r2SCAN+rVV10 gives MoBr₆ in R3̄, No. 148 (external pressure of 2 GPa) a change in volume of -7.875 %.
r2SCAN meta-GGA gives InSc₂N₃ in I4/mmm, No. 139 (external pressure of 5 GPa) a change in volume of -2.333 %.
r2SCAN meta-GGA gives In₃P₂Sb in I4̄m2, No. 119 (external pressure of 1 GPa) a change in volume of -1.643 %.
r2SCAN meta-GGA predicts that chalcopyrite ZnSiN₂ (external pressure of 3 GPa) has a change in volume of -1.310 %.